Simulation summary

compound, symmetry, functional, result
Ir2Ga, P2/m, DFT-r2SCAN, electric field gradient Vzz at Ga -4.14 ×10²¹ V/m²; quadrupole asymmetry parameter for gallium 0.32; magnitude of the Ga quadrupole coupling constant 17.1 MHz; frequency of the uppermost Ga NQR line 8.70 MHz
OsSeS, P21/c, DFT-r2SCAN, electric field gradient Vzz at Se 25.2 ×10²¹ V/m²; quadrupole asymmetry parameter for selenium 0.25; electric field gradient Vzz at S 10.3 ×10²¹ V/m²; quadrupole asymmetry parameter for sulfur 0.24; magnitude of the S quadrupole coupling constant 17.3 MHz; frequency of the uppermost S NQR line 8.71 MHz
CuAsSe2, Pna21, DFT-r2SCAN, electric field gradient Vzz at Cu -0.82 ×10²¹ V/m²; quadrupole asymmetry parameter for copper 0.41; magnitude of the Cu quadrupole coupling constant 4.38 MHz; frequency of the uppermost Cu NQR line 2.25 MHz; electric field gradient Vzz at As -13.4 ×10²¹ V/m²; quadrupole asymmetry parameter for arsenic 0.55
ScMg2Ag3, P4/mmm, DFT-r2SCAN, electric field gradient Vzz at Sc -0.36 ×10²¹ V/m²; quadrupole asymmetry parameter for scandium 0.00; magnitude of the Sc quadrupole coupling constant 1.92 MHz; frequency of the uppermost Sc NQR line 0.412 MHz; electric field gradient Vzz at Mg -0.06 ×10²¹ V/m²; quadrupole asymmetry parameter for magnesium 0.00
Nb2Rh9Pd, P4/mmm, DFT-r2SCAN, electric field gradient Vzz at Nb -1.26 ×10²¹ V/m²; quadrupole asymmetry parameter for niobium 0.00; magnitude of the Nb quadrupole coupling constant 9.75 MHz; frequency of the uppermost Nb NQR line 1.63 MHz; electric field gradient Vzz at Pd -1.69 ×10²¹ V/m²; quadrupole asymmetry parameter for palladium 0.00
HfVRh6, P4/mmm, DFT-r2SCAN, electric field gradient Vzz at Hf 0.73 ×10²¹ V/m²; quadrupole asymmetry parameter for hafnium 0.00; magnitude of the Hf quadrupole coupling constant 59.5 MHz; frequency of the uppermost Hf NQR line 12.7 MHz; electric field gradient Vzz at V 0.45 ×10²¹ V/m²; quadrupole asymmetry parameter for vanadium 0.00
Hf3ZrMn2, P4/mmm, DFT-r2SCAN, electric field gradient Vzz at Zr -4.96 ×10²¹ V/m²; quadrupole asymmetry parameter for zirconium 0.00; magnitude of the Zr quadrupole coupling constant 21.1 MHz; frequency of the uppermost Zr NQR line 6.33 MHz; electric field gradient Vzz at Mn -1.54 ×10²¹ V/m²; quadrupole asymmetry parameter for manganese 0.00
Y3Mg3ZnAl2, P-62m, DFT-r2SCAN, electric field gradient Vzz at Y -5.63 ×10²¹ V/m²; quadrupole asymmetry parameter for yttrium 0.86; electric field gradient Vzz at Mg 0.13 ×10²¹ V/m²; quadrupole asymmetry parameter for magnesium 0.73; magnitude of the Mg quadrupole coupling constant 0.623 MHz; frequency of the uppermost Mg NQR line 0.172 MHz
Ti5Ge2Sb2, Cmce, DFT-r2SCAN, electric field gradient Vzz at Ge 6.18 ×10²¹ V/m²; quadrupole asymmetry parameter for germanium 0.11; magnitude of the Ge quadrupole coupling constant 29.3 MHz; frequency of the uppermost Ge NQR line 4.88 MHz; electric field gradient Vzz at Sb 8.66 ×10²¹ V/m²; quadrupole asymmetry parameter for antimony 0.69
YMgPd5As2, P4/mmm, DFT-r2SCAN, electric field gradient Vzz at Y -3.67 ×10²¹ V/m²; quadrupole asymmetry parameter for yttrium 0.00; electric field gradient Vzz at Mg 0.08 ×10²¹ V/m²; quadrupole asymmetry parameter for magnesium 0.00; magnitude of the Mg quadrupole coupling constant 0.399 MHz; frequency of the uppermost Mg NQR line 0.120 MHz
C12H18N4Se2, C2/c, r2SCAN+rVV10, electric field gradient Vzz at Se 55.6 ×10²¹ V/m²; quadrupole asymmetry parameter for selenium 0.33
CaMnTa2N4, Cmcm, DFT-r2SCAN, electric field gradient Vzz at Ca 3.47 ×10²¹ V/m²; quadrupole asymmetry parameter for calcium 0.32; magnitude of the Ca quadrupole coupling constant 3.42 MHz; frequency of the uppermost Ca NQR line 0.725 MHz; electric field gradient Vzz at Mn -2.25 ×10²¹ V/m²; quadrupole asymmetry parameter for manganese 0.77
LaPt4Zn, F-43m, DFT-r2SCAN, electric field gradient Vzz at La 0.00 ×10²¹ V/m²; electric field gradient Vzz at Zn 0.00 ×10²¹ V/m²
La6SiN4, Cmcm, DFT-r2SCAN, electric field gradient Vzz at Si 1.70 ×10²¹ V/m²; quadrupole asymmetry parameter for silicon 0.58
ZrCo5B2, Immm, DFT-r2SCAN, electric field gradient Vzz at Zr -3.18 ×10²¹ V/m²; quadrupole asymmetry parameter for zirconium 0.19; magnitude of the Zr quadrupole coupling constant 13.5 MHz; frequency of the uppermost Zr NQR line 4.03 MHz; electric field gradient Vzz at B 0.45 ×10²¹ V/m²; quadrupole asymmetry parameter for boron 0.09
CaPtZnGe2, I-4m2, DFT-r2SCAN, electric field gradient Vzz at Ca -0.11 ×10²¹ V/m²; quadrupole asymmetry parameter for calcium 0.00; magnitude of the Ca quadrupole coupling constant 0.106 MHz; frequency of the uppermost Ca NQR line 0.023 MHz; electric field gradient Vzz at Zn -0.83 ×10²¹ V/m²; quadrupole asymmetry parameter for zinc 0.00
FeOTe, Pmma, r2SCAN+rVV10, electric field gradient Vzz at Fe 1.55 ×10²¹ V/m²; quadrupole asymmetry parameter for iron 0.91; electric field gradient Vzz at O -4.79 ×10²¹ V/m²; quadrupole asymmetry parameter for oxygen 0.01; magnitude of the O quadrupole coupling constant 2.97 MHz; frequency of the uppermost O NQR line 0.890 MHz
Cs2KCu2Cl6, C2/m, r2SCAN+U+rVV10, electric field gradient Vzz at Cs 1.64 ×10²¹ V/m²; quadrupole asymmetry parameter for cesium 0.60; magnitude of the Cs quadrupole coupling constant 0.136 MHz; frequency of the uppermost Cs NQR line 0.028 MHz; electric field gradient Vzz at K -1.70 ×10²¹ V/m²; quadrupole asymmetry parameter for potassium 0.25
Ag2Au3Zn6, Cmmm, DFT-r2SCAN, electric field gradient Vzz at Ag 3.92 ×10²¹ V/m²; quadrupole asymmetry parameter for silver 0.64
La3CuGe2, Pnma, DFT-r2SCAN, electric field gradient Vzz at Cu 7.42 ×10²¹ V/m²; quadrupole asymmetry parameter for copper 0.10; magnitude of the Cu quadrupole coupling constant 39.5 MHz; frequency of the uppermost Cu NQR line 19.8 MHz
K2MgPuCl6, P21/c, r2SCAN+U, electric field gradient Vzz at K -0.78 ×10²¹ V/m²; quadrupole asymmetry parameter for potassium 0.36; magnitude of the K quadrupole coupling constant 1.14 MHz; frequency of the uppermost K NQR line 0.581 MHz; electric field gradient Vzz at Mg 0.23 ×10²¹ V/m²; quadrupole asymmetry parameter for magnesium 0.09
Sc2CoAgSn2, P3m1, DFT-r2SCAN, electric field gradient Vzz at Co 5.40 ×10²¹ V/m²; quadrupole asymmetry parameter for cobalt 0.15; magnitude of the Co quadrupole coupling constant 54.8 MHz; frequency of the uppermost Co NQR line 11.7 MHz; electric field gradient Vzz at Ag 1.62 ×10²¹ V/m²; quadrupole asymmetry parameter for silver 0.19
Al2VBr8, C2/c, r2SCAN+U+rVV10, electric field gradient Vzz at Al -1.43 ×10²¹ V/m²; quadrupole asymmetry parameter for aluminum 0.38; magnitude of the Al quadrupole coupling constant 5.06 MHz; frequency of the uppermost Al NQR line 1.48 MHz; electric field gradient Vzz at V -0.56 ×10²¹ V/m²; quadrupole asymmetry parameter for vanadium 0.08
Mn2AsO6, P42/mnm, r2SCAN+U, electric field gradient Vzz at Mn 2.47 ×10²¹ V/m²; quadrupole asymmetry parameter for manganese 0.71; magnitude of the Mn quadrupole coupling constant 19.7 MHz; frequency of the uppermost Mn NQR line 5.47 MHz; electric field gradient Vzz at As 5.17 ×10²¹ V/m²; quadrupole asymmetry parameter for arsenic 0.57
Ga2VCl8, C2/c, r2SCAN+U+rVV10, electric field gradient Vzz at Ga -5.00 ×10²¹ V/m²; quadrupole asymmetry parameter for gallium 0.58; magnitude of the Ga quadrupole coupling constant 20.7 MHz; frequency of the uppermost Ga NQR line 10.9 MHz; electric field gradient Vzz at V -0.35 ×10²¹ V/m²; quadrupole asymmetry parameter for vanadium 0.06
Ti4AlSn, C2/m, DFT-r2SCAN, electric field gradient Vzz at Al 1.52 ×10²¹ V/m²; quadrupole asymmetry parameter for aluminum 0.08; magnitude of the Al quadrupole coupling constant 5.40 MHz; frequency of the uppermost Al NQR line 1.62 MHz; electric field gradient Vzz at Sn 13.4 ×10²¹ V/m²; quadrupole asymmetry parameter for tin 0.11
CaCoRuC2, I-4m2, DFT-r2SCAN, electric field gradient Vzz at Ca -2.49 ×10²¹ V/m²; quadrupole asymmetry parameter for calcium 0.00; magnitude of the Ca quadrupole coupling constant 2.46 MHz; frequency of the uppermost Ca NQR line 0.527 MHz; electric field gradient Vzz at Co 0.91 ×10²¹ V/m²; quadrupole asymmetry parameter for cobalt 0.00
C6H8CdN10S2, P21/c, r2SCAN+rVV10, electric field gradient Vzz at Cd 9.14 ×10²¹ V/m²; quadrupole asymmetry parameter for cadmium 0.39; electric field gradient Vzz at S 20.4 ×10²¹ V/m²; quadrupole asymmetry parameter for sulfur 0.20; magnitude of the S quadrupole coupling constant 34.3 MHz; frequency of the uppermost S NQR line 17.2 MHz
SrRh2InGe, P4/nmm, DFT-r2SCAN, electric field gradient Vzz at Sr 2.77 ×10²¹ V/m²; quadrupole asymmetry parameter for strontium 0.00; magnitude of the Sr quadrupole coupling constant 20.4 MHz; frequency of the uppermost Sr NQR line 3.41 MHz; electric field gradient Vzz at In -3.54 ×10²¹ V/m²; quadrupole asymmetry parameter for indium 0.00
Ba2SrAl2Si2, Immm, DFT-r2SCAN, electric field gradient Vzz at Si -0.35 ×10²¹ V/m²; quadrupole asymmetry parameter for silicon 0.46
Pt7Ge2B2, Cmmm, DFT-r2SCAN, electric field gradient Vzz at Ge -7.16 ×10²¹ V/m²; quadrupole asymmetry parameter for germanium 0.17; magnitude of the Ge quadrupole coupling constant 33.9 MHz; frequency of the uppermost Ge NQR line 5.64 MHz; electric field gradient Vzz at B -0.29 ×10²¹ V/m²; quadrupole asymmetry parameter for boron 0.46
RbTl2CdCl5, Immm, r2SCAN+rVV10, electric field gradient Vzz at Cd 0.74 ×10²¹ V/m²; quadrupole asymmetry parameter for cadmium 0.41